Calculated properties

compound; system; theory; remark; mean anion displacement relative to the cations [angstrom]; path-averaged effective charge of an anion [e]
polar orthorhombic (Pca21) ZrO2 with La on 3.12% of the cation sites and Nb on 3.12% of the cation sites; stress-free, one quasi-random Zr30LaNbO64 cell, uniform polarization reversal through the tetragonal structure; r²SCAN+rVV10; -; 0.569; -1.97
wurtzite AlN with In on 33.3% of the cation sites; (0001) film at +2% biaxial strain, one quasi-random Al32In16N48 cell, uniform polarization reversal through the layered hexagonal structure; r²SCAN+rVV10; -; 1.177; -3.03
polar orthorhombic Hf0.5Zr0.5O2 (space group Pca2_1) with 12.5% of the cations replaced by Ga and 12.5% by Ta; unstressed, one Hf12Zr12Ga4Ta4O64 SQS, uniform polarization inversion, polar → tetragonal → reversed polar; r²SCAN+rVV10; the tetragonal structure is distorted; 0.373; -1.95
wurtzite Al0.75Sc0.25N with Be on 18.8% of the cation sites and compensating vacancies on 6.25% of the N sites; stress-free, one Al27Sc12Be9N45 SQS, homogeneous ferroelectric reversal along the path through the layered-hexagonal nonpolar reference; r²SCAN+rVV10; -; 0.893; -2.97
Pca2₁ HfO2 with 6.25% Al on cation sites, compensated by vacancies on 1.56% of O sites; biaxially strained (+2%) (111) film, single Hf30Al2O63 SQS, coherent polarization reversal through the tetragonal structure; r²SCAN+rVV10; the tetragonal structure is distorted; 0.389; -1.92
Hf0.5Zr0.5O2 (Pca2₁); biaxially strained (+1%) (111) film, single Hf16Zr16O64 SQS, coherent polarization reversal through the tetragonal structure; r²SCAN+rVV10; -; 0.556; -1.95
Pca2₁ ZrO2 with 6.25% Dy on cation sites, compensated by vacancies on 1.56% of O sites; σ = 0, Zr30Dy2O63 SQS (one configuration), homogeneous P reversal through Pbcm, O anions traversing the metal planes; r²SCAN+rVV10; -; 0.718; -2.01
Pca21-phase ZrO2 doped with 6.25% Gd and 3.12% Ge (cation-site basis) and containing 1.56% compensating O vacancies (O-site basis); σ = 0, Zr29Gd2GeO63 SQS (one configuration), homogeneous P reversal through Pbcm, O anions traversing the metal planes; r²SCAN+rVV10; -; 0.762; -2.00
Pca2₁ Hf0.5Zr0.5O2 with 6.25% Dy on cation sites, compensated by vacancies on 1.56% of O sites; unstressed, one Hf15Zr15Dy2O63 SQS, uniform polarization inversion, polar → tetragonal → reversed polar; r²SCAN+rVV10; -; 0.535; -1.96
polar orthorhombic Hf0.5Zr0.5O2 (space group Pca2_1) with 6.25% of the cations replaced by Al and 6.25% by Ta; σ = 0, Hf14Zr14Al2Ta2O64 SQS (one configuration), homogeneous P reversal through Pbcm, O anions traversing the metal planes; r²SCAN+rVV10; -; 0.755; -2.03
Pca2₁ ZrO2 with 6.25% La on cation sites, compensated by vacancies on 1.56% of O sites; σ = 0, Zr30La2O63 SQS (one configuration), homogeneous P reversal through Pbcm, O anions traversing the metal planes; r²SCAN+rVV10; -; 0.708; -2.02
ferroelectric Pca21-phase HfO2 with uncompensated V_O (1.56% of O sites); (111) film at 0% biaxial strain, Hf32O63 cell, uniform polarization reversal through the tetragonal structure; r²SCAN+rVV10; -; 0.588; -1.95
Pca2₁ HfO2 with 6.25% Ni on cation sites, compensated by vacancies on 3.12% of O sites; σ = 0, Hf30Ni2O62 SQS (one configuration), homogeneous P reversal through Pbcm, O anions traversing the metal planes; r²SCAN+rVV10; -; 0.741; -2.00
polar orthorhombic (Pca21) Hf0.5Zr0.5O2 with In on 6.25% of the cation sites and Ta on 6.25% of the cation sites; stress-free, one quasi-random Hf14Zr14In2Ta2O64 cell, uniform polarization reversal with oxygen crossing the cation planes, through Pbcm; r²SCAN+rVV10; -; 0.695; -2.03
Pca2₁ HfO2 with 6.25% Al on cation sites, compensated by vacancies on 1.56% of O sites; σ = 0, Hf30Al2O63 SQS (one configuration), homogeneous P reversal through Pbcm, O anions traversing the metal planes; r²SCAN+rVV10; -; 0.743; -2.03
Pca2₁ ZrO2 with 6.25% Gd on cation sites, compensated by vacancies on 1.56% of O sites; biaxially strained (-2%) (001) film, single Zr30Gd2O63 SQS, coherent polarization reversal through the tetragonal structure; r²SCAN+rVV10; -; 0.536; -2.07
Pca21-phase Hf0.5Zr0.5O2 doped with 6.25% Ga and 6.25% Sc (cation-site basis) and containing 3.12% compensating O vacancies (O-site basis); σ = 0, Hf14Zr14Ga2Sc2O62 SQS (one configuration), homogeneous P reversal through Pbcm, O anions traversing the metal planes; r²SCAN+rVV10; "a more distorted form of the stress-free polar phase is lower; includes an atom's hop to another site"; 0.785; -2.02
polar orthorhombic Hf0.5Zr0.5O2 (space group Pca2_1) with 6.25% of the cations replaced by Gd and 6.25% by Ta; unstressed, one Hf14Zr14Gd2Ta2O64 SQS, uniform polarization inversion, polar → tetragonal → reversed polar; r²SCAN+rVV10; -; 0.570; -1.96
Pca2₁ ZrO2 with 3.12% Sr on cation sites, compensated by vacancies on 1.56% of O sites; biaxially strained (+1%) (001) film, single Zr31SrO63 SQS, coherent polarization reversal through the tetragonal structure; r²SCAN+rVV10; the tetragonal structure is distorted; 0.508; -1.93
Pca2₁ ZrO2 with 12.5% In on cation sites, compensated by vacancies on 3.12% of O sites; zero stress, single Zr28In4O62 SQS cell, homogeneous polarization switching with polar and spacer layers interchanged; r²SCAN+rVV10; -; 0.488; -1.96
polar orthorhombic (Pca21) HfO2 with Y on 6.25% of the cation sites, compensating vacancies on 1.56% of the O sites and uncompensated vacancies on 3.12% of the O sites; stress-free, one quasi-random Hf30Y2O61 cell, uniform polarization reversal through the tetragonal structure; r²SCAN+rVV10; an electronic state is unsure; 0.558; -1.95
polar orthorhombic (Pca21) ZrO2 with Gd on 3.12% of the cation sites and Ta on 3.12% of the cation sites; stress-free, one quasi-random Zr30GdTaO64 cell, uniform polarization reversal through the tetragonal structure; r²SCAN+rVV10; -; 0.575; -1.97
polar orthorhombic (Pca21) ZrO2 with Ba on 3.12% of the cation sites and compensating vacancies on 1.56% of the O sites; (001) film at +1% biaxial strain, one quasi-random Zr31BaO63 cell, uniform polarization reversal with oxygen crossing the cation planes, through Pbcm; r²SCAN+rVV10; -; 0.694; -2.06
Y-substituted polar orthorhombic Hf0.5Zr0.5O2 with Y on 6.25% of cation sites, having compensating vacancies on 1.56% and uncompensated vacancies on 1.56% of its O sites; zero stress, single Hf15Zr15Y2O62 SQS cell, homogeneous polarization switching with polar and spacer layers interchanged; r²SCAN+rVV10; an electronic state is unsure; 0.539; -1.83